Simulation summary

[HSE06-D3(BJ)//r2SCAN+rVV10] amorphous SiO2 with an OH coverage of 4.1 nm⁻², etch step (*O)SiF3 + HF(g) + HF(g) → *OH + HF(g) + SiF4(g) (HF breaking the last Si-O back bond, with a second HF as the proton's relay; once the site has reacted with 2 HF), initial bond lengths at one Si site: Si–F 1.56, 1.57, 1.57 Å, Si–O 1.60 Å, cell area 1.45 nm² (remark: not checked against measurements; one patch of a glass that a learned potential made; one site of one small amorphous model; the surface is metastable, as it has a lower form): initial-state coadsorption energy E_coads for both molecules (negative values indicate binding) = -0.91 eV, ΔE (separated reactants → separated products) = 0.01 eV, reaction energy from the separated reactants to the separated products, at the best site found = -0.16 eV, final-state energy before desorption, relative to the separated reactants = -0.76 eV
[HSE06-D3(BJ)//r2SCAN+rVV10] (2×1)-reconstructed Si(100) with OH/H-capped dimers (one of each per dimer), every OH on the same side of the row, etch step (*Si)2(*SiH)Si(OH) + H2O(g) + H2O(g) → (*Si)2Si(OH)2 + *SiH2 + H2O(g) (H2O breaking the Si-Si dimer bond, with a second H2O as the proton's relay), 1.18 nm² surface cell (remark: not checked against measurements): initial-state coadsorption energy E_coads for both molecules (negative values indicate binding) = -1.33 eV, ΔE (separated reactants → separated products) = -0.90 eV, final-state energy before desorption, relative to the separated reactants = -1.20 eV, energy to desorb the gaseous product = 0.30 eV
[HSE06-D3(BJ)//r2SCAN+rVV10 with a CCSD(T) cluster correction] β-Si3N4(0001) with 6.0 F and 6.0 NH per nm², etch step (*N)2(*NH)SiF + HF(g) + HF(g) → (*N)2SiF2···*NH2 + HF(g) (HF adding across the Si-N back bond (to *NH), with a second HF as the proton's relay), 1.50 nm² cell (remark: not checked against measurements): E(slab with both reactants co-adsorbed) − E(slab) − ΣE(isolated molecules) = -0.62 eV, ΔE_rxn with reactants and products at infinite separation = 0.34 eV, adsorbed product complex energy with respect to the isolated reactants = 0.05 eV, E_des of the gaseous product = 0.29 eV